Calculated properties

At the r2SCAN level, the (101) face of Ag2InAlTe4 (space group Pc, No. 7) shows a surface formation energy of 0.3 J/m².
According to r2SCAN, the (100) face of PdAsP (space group Cc, No. 9) (remark: may be polar) has a surface formation energy of 1.0 J/m².
According to r²SCAN+rVV10, the (001) face of HgIn2Te4 (space group P-42m, No. 111) (remark: may be polar) has a surface formation energy of 0.5 J/m².
According to r²SCAN+rVV10, the (110) face of PbSn2Po2Te (space group I4/mmm, No. 139) has a surface formation energy of 0.3 J/m².
According to r²SCAN+rVV10, the (10-12) face of NF3 (nitrogen trifluoride) (space group P63mc, No. 186) has a surface formation energy of 0.1 J/m².
According to r2SCAN, the (1-20) face of CsLiGa2Se2Cl4 (space group P1, No. 1) (remark: perhaps lowered by a distortion) has a surface formation energy of 0.2 J/m².
According to r2SCAN, the (211) face of In5GaPb4 (space group P4/m, No. 83) has a surface formation energy of 0.3 J/m².
At the r2SCAN level, the (001) face of SrLaC4 (space group Imma, No. 74) shows a surface formation energy of 0.5 J/m².